Computed values

With HSE06, we obtain for chalcopyrite silver gallium telluride ((001) in-plane biaxial strain of +1.5%, no out-of-plane cell relaxation) a nearest-neighbor distance averaged over all atoms of 2.705 Å, a shortest Te–neighbor distance in the first coordination shell of 2.663 Å and a first-shell Te bond distance (max.) of 2.834 Å. With GGA-PBEsol, we obtain for Ba2Ir2Al7Tl (P2/m) (remark: doubtful) an average DOS within approximately ±0.4 eV of the Fermi level of 0.344 states/eV per atom. With SevenNet-l3i5 (machine-learned potential), we obtain for Cu1 In1 Mn2 (F-43m) a G<sub>VRH</sub> of 24.32 GPa, a VRH Young's modulus of 63.99 GPa, an elastic stiffness coefficient c<sub>11</sub> of 62.49 GPa, an elastic stiffness coefficient c<sub>12</sub> of 55.52 GPa, an elastic stiffness coefficient c<sub>44</sub> of 65.29 GPa and a ν (Hill average) of 0.316. Calculations on Al4 Co1 Ir1 Rh1 (Amm2) ((001) plane strained biaxially by -1%) with r²SCAN yield a cell parameter a of 4.105 Å, a b-axis lattice constant of 5.639 Å, a unit-cell parameter c of 8.408 Å, a crystallographic density D<sub>x</sub> of 7.883 g/cc, a nearest-neighbor distance averaged over all atoms of 2.498 Å and a shortest Al–neighbor distance in the first coordination shell of 2.469 Å. With PBEsol+D3, we obtain for Cl1 Sb1 Te1 (P3m1) (remark: doubtful: it relaxed to a cell whose proportions differ from the given one's by over 8%) a G<sub>VRH</sub> of 19.48 GPa, a VRH Young's modulus of 49.60 GPa, an elastic stiffness coefficient c<sub>11</sub> of 75.75 GPa, an elastic stiffness coefficient c<sub>12</sub> of 22.30 GPa and an elastic stiffness coefficient c<sub>13</sub> of 25.77 GPa. Calculations on Cu5 Hg1 (P-62m) with r²SCAN+D4+SOC yield an average volume per atom of 12.8 Å3/atom. With r²SCAN, we obtain for CoNiCu9Al (P3m1) (remark: doubtful: it includes the strain energy of another functional's geometry) a formation energy per atom of 0.01 eV atom⁻¹. With v2-sregTM, we obtain for Ag2 Au3 Pd4 (Immm) an average DOS within approximately ±0.2 eV of the Fermi level of 0.510 states/eV per atom. With GGA-PBEsol, we obtain for K3Li2Nb5O15 (P4/mbm) (-1.5% biaxial strain in the (110) plane) an effective mass of electrons of 0.50 m_0. With r²SCAN+SOC, we obtain for Co1 W2 (Cmcm) an average DOS within approximately ±0.2 eV of the Fermi level of 0.577 states/eV per atom. Calculations on Al4 Ge1 S10 Zr1 (Amm2) ((100) plane strained biaxially by +1%) with TASK yield an orientationally averaged effective hole mass (harmonic average) of 0.560 m_0. Calculations on Ag3 Cu3 La2 Sr1 (P-62m) with r²SCAN yield an average volume per atom of 23.3 Å3/atom. Calculations on Mg1 S5 Sn4 (I4/m) with SOGGA (remark: doubtful: the cell is unstable against strain in DFT) yield an elastic stiffness coefficient c<sub>44</sub> of 5.67 GPa and a ν (Hill average) of 0.339. With MACE-MPA-0 (machine-learned potential), we obtain for La2 Na1 O4 Rb1 (P-6m2) a lowest q = 0 optical phonon frequency ν<sub>opt</sub> (minus sign if imaginary) of 28.17 cm^-1. With MACE-MPA-0 (machine-learned potential), we obtain for N4 Nb1 O2 Sc2 Ta1 (Pm) a G<sub>VRH</sub> of 50.20 GPa, a VRH Young's modulus of 136.0 GPa, a ν (Hill average) of 0.354, a speed of sound (longitudinal, polycrystalline) of 6.027 km s⁻¹, a speed of sound (shear waves, polycrystal) of 2.864 km s⁻¹ and a θ<sub>D</sub> from elastic constants of 416.0 K. With rev-vdW-DF2, we obtain for Ga4SeS3 (Cm) an orientationally averaged effective hole mass (harmonic average) of 0.329 m_0.